Computed values

r2SCAN run on Zn₃AuGaS₅ (P1, #1) finished: net magnetic moment μ = 0.0 μB per atom
r2SCAN run on LaMn₂Si₂ (I4/mmm, #139) finished: net magnetic moment μ = 0.0 μB per atom; vs measured: saturation moment per atom 0.616 μB (ThCr2Si2 type, powder, 4.2 K, at 20 kOe, Faraday method)
r²SCANh run on cubic cadmium sulfide (F4̄3m, #216) finished: net magnetic moment μ = 0.0 μB per atom
HSE06 run on Be₁₅PbGe₁₆P₃₂ (P4̄, #81) finished: net magnetic moment μ = 0.0 μB per atom
r²SCANh run on sillenite-type Bi₁₂GeO₂₀ finished: net magnetic moment μ = 0.0 μB per atom
r²SCAN+rVV10 run on Nb3SBr7 (P3m1) finished: net magnetic moment μ = 0.0 μB per atom
r²SCANh run on Mg₂TaN₃ (Cmc2₁, #36) finished: net magnetic moment μ = 0.0 μB per atom
HSEsol run on Ag₁₆ScGa₈Al₇Se₃₂ (I4̄, #82) finished: net magnetic moment μ = 0.0 μB per atom
r2SCAN run on Zr₄PtAl (I422, #97) finished: net magnetic moment μ = 0.0 μB per atom
HSE06 run on Cd4GeS6 (Cc) finished: net magnetic moment μ = 0.0 μB per atom
HSE06 run on TiSn₂O₄ (P4₂/mbc, #135) finished: net magnetic moment μ = 0.0 μB per atom
r²SCAN+rVV10 run on La3Mg3Ru2 (P4/mmm) finished: net magnetic moment μ = 0.0 μB per atom
r2SCAN run on BaCa₂I₆ (P3̄1m, #162) finished: net magnetic moment μ = 0.0 μB per atom
r2SCAN run on NbMoSi₄ (P2, #3) finished: net magnetic moment μ = 0.0 μB per atom
r²SCAN+rVV10 run on Zr₃InS (Cmcm, #63) finished: net magnetic moment μ = 0.0 μB per atom
r2SCAN run on Ba₂Rh₂Sn (C2/c, #15) finished: net magnetic moment μ = 0.0 μB per atom